1. In2AlSb3 in Imm2, #44, at the lattice parameters of Ga2AlSb3: GGA-PBE hole effective mass (harmonic mean over directions) 0.133 m0
2. Sr2AlTaO6 in P4/mmm, +1.5% biaxial strain in the (001) plane, other dimensions held: SCAN hole effective mass (harmonic mean over directions) 1.289 m0
3. BN in P63/mmc, +2.4% biaxial strain in the (0001) plane: rVV10 (remark: doubtful) hole effective mass (harmonic mean over directions) 1.205 m0
4. NaTaS3 in R3c, #161: GGA-PBE hole effective mass (harmonic mean over directions) 0.929 m0
5. CSnO4 in C2: GGA-PBEsol hole effective mass (harmonic mean over directions) 2.600 m0
6. BaFI in P4/nmm, #129, at the lattice parameters of BaFBr: GGA-PBEsol hole effective mass (harmonic mean over directions) 0.692 m0
7. In2B3N5 in Fmm2, #42: vdW-DF-cx (remark: doubtful) hole effective mass (harmonic mean over directions) 1.066 m0
8. alpha-Si3N4 in P31c, #159, biaxially strained by +1% in the (0001) plane, cell otherwise fixed: GFN1-xTB (tight binding) (remark: doubtful) hole effective mass (harmonic mean over directions) 2.529 m0